DFT results

amorphous multicomponent oxide with In, Ga and Zn cations in a mole ratio of 1:1:4, hydroxyl's H at an O vacancy holding two H (charge +2) by HSE06 on r²SCAN geometries (remark: such values missed their lab check, which had only other elements; a learned potential made the glass) -> site-averaged ²H NMR quadrupolar coupling magnitude C_Q (4 sites) 0.263 MHz, minimum magnitude of the ²H quadrupolar coupling constant C_Q over 4 sites 0.246 MHz, maximum magnitude of the ²H quadrupolar coupling constant C_Q over 4 sites 0.275 MHz, 1σ variation over 4 sites in the unsigned ²H NMR quadrupolar coupling C_Q 0.012 MHz
amorphous multicomponent oxide with In, Ga and Zn cations in a mole ratio of 4:2:3, H on metal at an O vacancy holding one H (charge +1) by LAK on r²SCAN geometries (remark: such values missed their lab check, which had only other elements; a learned potential made the glass; some sites include a lasting rearrangement of the glass) -> site-averaged ²H NMR quadrupolar coupling magnitude C_Q (18 sites) 0.058 MHz, minimum magnitude of the ²H quadrupolar coupling constant C_Q over 18 sites 0.024 MHz, maximum magnitude of the ²H quadrupolar coupling constant C_Q over 18 sites 0.081 MHz, 1σ variation over 18 sites in the unsigned ²H NMR quadrupolar coupling C_Q 0.020 MHz, size of the quadrupole coupling C_Q of ²H (mean over the 5 sites where it's bonded to 2 In) 0.048 MHz, size of the quadrupole coupling C_Q of ²H (mean over the 4 sites where it's bonded to 1 In and 1 Ga) 0.073 MHz
amorphous multicomponent oxide with In, Ga and Zn cations in a mole ratio of 3:1:2, H on metal at an O vacancy holding one H (charge +1) by HSE06 on r²SCAN geometries (remark: such values missed their lab check, which had only other elements; a learned potential made the glass; some sites aren't minima in HSE06; some sites include a lasting rearrangement of the glass) -> site-averaged ²H NMR quadrupolar coupling magnitude C_Q (19 sites) 0.052 MHz, minimum magnitude of the ²H quadrupolar coupling constant C_Q over 19 sites 0.033 MHz, maximum magnitude of the ²H quadrupolar coupling constant C_Q over 19 sites 0.074 MHz, 1σ variation over 19 sites in the unsigned ²H NMR quadrupolar coupling C_Q 0.012 MHz, size of the quadrupole coupling C_Q of ²H (mean over the 4 sites where it's bonded to 2 In) 0.056 MHz, size of the quadrupole coupling C_Q of ²H (mean over the 3 sites where it's bonded to 3 In) 0.043 MHz
amorphous multicomponent oxide with In, Ga and Zn cations in a mole ratio of 2:1:2, H on metal at an O vacancy holding one H (charge +1) by r²SCAN (remark: such values missed their lab check, which had only other elements; a learned potential made the glass; some sites include a lasting rearrangement of the glass) -> site-averaged ²H NMR quadrupolar coupling magnitude C_Q (12 sites) 0.058 MHz, minimum magnitude of the ²H quadrupolar coupling constant C_Q over 12 sites 0.038 MHz, maximum magnitude of the ²H quadrupolar coupling constant C_Q over 12 sites 0.088 MHz, 1σ variation over 12 sites in the unsigned ²H NMR quadrupolar coupling C_Q 0.016 MHz